DFT results

formula  space group  method  theoretical electronic band gap [eV]
monoclinic Ca2N2S  C2/c  DFT (LDA)  0.00